## CH2NH(a) → CH2(a) + NH(a) at the Si-terminated WSi2(112) surface, tetragonal polymorph
r2SCAN+rVV10//rev-vdW-DF2 results
remark: not checked against measurements; the surface itself rearranges
ΔE of reaction with adsorbates at infinite separation: -0.66 eV